Simulation summary

r²SCAN ΔSCF on r²SCAN+rVV10 geometries run on chlorinated rutile TiO2(110), with 2.6 terminal Cl and 2.6 bridging Cl per nm², surface Ti atom (bonded to 5 O, and to O of the adsorbate; 2.5 Å below the adsorbate-free surface's top heavy atom) beside intact adsorbed EtOH, coverage 0.87 per nm² (remark: its lab check passed, but had no case like this; the substrate's Ti line converged slowly; less sure, as electrons probably drifted into a level that the hole pulls down; less sure for a transition metal in a compound) finished: Ti 2p3/2 relative binding energy (substrate line set to zero) = 0.12 eV, ΔBE_final(Ti 2p3/2) vs. substrate peak = 0.05 eV